gaseous In(NMe2)2, name: bis(dimethylamido)indium / PBE0-D3(BJ)//ωB97X-D3(BJ) (remark: not checked against measurements) / vertical IP 6.83 eV / vertical electron affinity (VEA) 1.44 eV / adiabatic electron affinity EA_ad 1.92 eV / E(neutral) − E(anion) at the anion's equilibrium geometry 2.04 eV
gaseous Ru(tBu-dad), name: (1,4-di-tert-butyl-1,4-diazabutadiene)ruthenium / ωB97M-V//ωB97X-D3(BJ) (remark: a ground state's spin is unsure; spin-contaminated) / ΔE_relax (cation, neutral geometry → cation geometry) -0.34 eV
Zr (P6₃/mmc, hexagonal), bound vacancy–hydrogen pair, H neighboring 3 Zr, incl. vacancy formation, μ_H from H₂(g) / RPBE on rescaled r2SCAN geometries (remark: not checked against measurements) / solution energy E_sol excluding zero-point energy 1.46 eV / impurity solution energy after r2SCAN zero-point correction 1.52 eV
gas-phase dissociative electron attachment e⁻ + Fe(dmbd) → Fe⁻ + dmbd, dmbd: 2,3-dimethylbutadiene / B2GP-PLYP-D3(BJ)//ωB97X-D3(BJ) (remark: not checked against measurements) / minimum energy thermochemically required for the reaction at 0 K 0.51 eV
Al₂Cu (I4/mcm, tetragonal), one O atom captured by the Al monovacancy / PBEsol on rescaled r2SCAN geometries (remark: not checked against measurements) / log₁₀(N_vac/N_host) for a trapped O fraction of 0.5 at T = 100 °C -4.6 / log₁₀(N_vac/N_host) for a trapped O fraction of 0.5 at T = 400 °C -2.9 / log₁₀(N_vac/N_host) for a trapped O fraction of 0.5 at T = 800 °C -2.1
a vacancy of O at the 180° domain wall on (100) in polar orthorhombic (Pca21) HfO2, with the tetragonal pattern kept and the polar layers in register, charge 0, defect at (0.25, 0.75, 0.25) of the non-polar parent's cell, 3-fold O site, one defect per 51 Å² of wall / LDA on r2SCAN+rVV10 geometries (remark: not checked against measurements; the fixed cell favours places midway through a step) / defect–domain-wall binding energy (positive = attractive) 0.081 eV
amorphous InGaZnO₄, O atom (bonded to 2 In and 1 Ga; 3.26 Å from the defect) at interstitial H (charge +1; as a hydroxyl; nearest metals In at 2.6 Å, In at 2.6 Å, In at 2.8 Å, Ga at 3.3 Å and In at 3.3 Å) / r2SCAN (remark: not checked against measurements; a learned potential made the glass; without the cell's charged background, about 0.2 eV higher per unit of positive charge; with the core hole its sign may differ) / ΔE_B(O 1s, initial state) with respect to the pristine-film O average -0.15 eV / O 1s BE shift (initial state only, same atom, defective minus pristine) 0.19 eV
orthorhombic PtSi (Pnma, orthorhombic), r2SCAN-optimized geometry with lattice parameters b < a < c / LAK (remark: the lattice has imaginary phonons at 295 K in one or more functionals) / v_F (Fermi-surface average) 8.26 ×10⁵ m/s